DFT results

1. CrFe5Pd2 (space group I4/mmm), using the CrFe5Cu2 cell parameters: PBEsol (remark: doubtful) density of states within about 0.2 eV of the Fermi level 0.858 states/eV per atom, spin polarisation near the Fermi level -7.85 %, largest spin moment on one atom 1.697 μB, magnetocrystalline anisotropy (positive for an easy axis) 0.080 meV/atom, magnetocrystalline anisotropy per volume (positive for an easy axis) 1.175 MJ/m³, orbital moment of the most magnetic element 0.037 μB
2. Sr2AgMg (space group P2_1/m): HSE06 density of states within about 0.2 eV of the Fermi level 0.692 states/eV per atom
3. RuNi2Pt2Pd (space group P4/mmm), -1% biaxial strain in the (001) plane: HSE06 density of states within about 0.2 eV of the Fermi level 0.487 states/eV per atom, spin polarisation near the Fermi level -16.27 %, largest spin moment on one atom 1.230 μB
4. WCu8 (space group I4/mmm): r2SCAN+rVV10 density of states within about 0.2 eV of the Fermi level 0.435 states/eV per atom
5. Cu2Al3 (space group P-3m1), -0.8% biaxial strain in the (10-10) plane: r2SCAN density of states within about 0.2 eV of the Fermi level 0.212 states/eV per atom, energy relative to the unstrained cell 1.416 meV/atom, mean in-plane stress, positive in tension -1.909 GPa
6. RaN2 (space group C2/c), (010)-plane biaxial strain: +1.5%, cell clamped out of plane: r2SCAN density of states within about 0.2 eV of the Fermi level 0.599 states/eV per atom, energy relative to the unstrained cell 2.628 meV/atom, mean in-plane stress, positive in tension 1.625 GPa
7. TiPt6Sn (space group P4/mmm): r2SCAN density of states within about 0.2 eV of the Fermi level 0.308 states/eV per atom, shear modulus (Hill average) 80.38 GPa, Young's modulus (Hill average) 216.4 GPa, elastic constant C11 325.9 GPa, elastic constant C12 195.9 GPa, elastic constant C13 189.0 GPa
8. Dy2BiO2 (space group I4/mmm), P = 5 GPa: EV93 density of states within about 0.2 eV of the Fermi level 1.947 states/eV per atom, spin polarisation near the Fermi level -93.98 %, largest spin moment on one atom 4.740 μB
9. Pd7In (space group I4/mmm), P = 7.5 GPa: SCAN density of states within about 0.2 eV of the Fermi level 1.142 states/eV per atom
10. SrMg2Zn2 (space group I4/mmm): MS-PBEl density of states within about 0.2 eV of the Fermi level 0.582 states/eV per atom
11. Sc4Ir3 (space group R-3m), -1% uniaxial strain along [11-20]: HSE06 density of states within about 0.2 eV of the Fermi level 0.534 states/eV per atom, energy relative to the unstrained cell 0.676 meV/atom, uniaxial stress, positive in tension -1.229 GPa
12. RhAuCu4 (space group Pmmm), biaxially strained by +1.5% in the (001) plane: optPBE-vdW density of states within about 0.2 eV of the Fermi level 0.722 states/eV per atom
13. Hf4InC2Bi (space group P-6m2): PBEsol density of states within about 0.2 eV of the Fermi level 0.292 states/eV per atom
14. HfZrTiSe6 (space group Cm): PBEsol density of states within about 0.2 eV of the Fermi level 0.132 states/eV per atom
15. CrV3P4 (space group Pm), biaxially strained by -1% in the (001) plane: PBEsol (remark: doubtful: the average over energy may be far from the value at the Fermi level itself, and can even change the other way) density of states within about 0.2 eV of the Fermi level 0.565 states/eV per atom
16. VNi (space group P4/mmm), uniaxial strain ∥ [001]: +0.5%: rSCAN density of states within about 0.2 eV of the Fermi level 0.883 states/eV per atom, mean Fermi velocity 3.757 10⁵ m/s
17. AuAgIn2 (space group P3m1): r2SCAN density of states within about 0.2 eV of the Fermi level 0.391 states/eV per atom
18. moncheite (PtTe2), biaxially strained by -1% in the (0001) plane: r2SCAN density of states within about 0.2 eV of the Fermi level 0.367 states/eV per atom, mean Fermi velocity 4.927 10⁵ m/s, energy relative to the unstrained cell 2.370 meV/atom, mean in-plane stress, positive in tension -1.454 GPa
19. ZrTaSTe3 (space group P3m1): r2SCAN+rVV10 density of states within about 0.2 eV of the Fermi level 0.611 states/eV per atom
20. TaMo6 (space group I4/mmm): PBEsol density of states within about 0.2 eV of the Fermi level 0.494 states/eV per atom
21. CaMn2O3 (space group Cmmm), using the CaCu2O3 cell parameters: PBEsol density of states within about 0.2 eV of the Fermi level 0.326 states/eV per atom, spin polarisation near the Fermi level -48.68 %, largest spin moment on one atom 2.822 μB
22. CoCu2Al3 (space group P-3m1), on the lattice of PtCu2Al3: PBEsol density of states within about 0.2 eV of the Fermi level 0.320 states/eV per atom
23. B2 RuGa (space group Pm-3m): TM density of states within about 0.2 eV of the Fermi level 0.874 states/eV per atom, mean Fermi velocity 4.895 10⁵ m/s
24. cubic perovskite BaFeO3, uniaxial strain ∥ [111]: +1.2%: LDA density of states within about 0.2 eV of the Fermi level 0.253 states/eV per atom, spin polarisation near the Fermi level -24.25 %, largest spin moment on one atom 2.756 μB
25. LaAu2GeSb (space group P4/nmm), using the LaPd2GeSb cell parameters: PBEsol density of states within about 0.2 eV of the Fermi level 0.289 states/eV per atom
26. tetragonal PdF2, Pnnm starting model: vdW-DF2 density of states within about 0.2 eV of the Fermi level 0.923 states/eV per atom, energy relative to the rutile structure 0.020 meV/atom
27. YPd (space group Cmcm): optB88-vdW density of states within about 0.2 eV of the Fermi level 0.680 states/eV per atom, mean Fermi velocity 4.815 10⁵ m/s
28. Mg4Pt3Zn (space group P4/mmm): vdW-DF-cx density of states within about 0.2 eV of the Fermi level 0.281 states/eV per atom
29. Sr2LiPd4Sb3 (space group P-4m2): revTPSS (remark: doubtful) density of states within about 0.2 eV of the Fermi level 0.406 states/eV per atom
30. ZrTi2MoZn2 (space group Cmmm): MN15-L density of states within about 0.2 eV of the Fermi level 0.822 states/eV per atom
31. Ag2CuIn2 (space group C2/m): PBEsol (remark: doubtful) density of states within about 0.2 eV of the Fermi level 0.282 states/eV per atom
32. HfFeNi6 (space group P4/mmm): AM05 density of states within about 0.2 eV of the Fermi level 0.551 states/eV per atom, spin polarisation near the Fermi level -31.18 %, largest spin moment on one atom 2.974 μB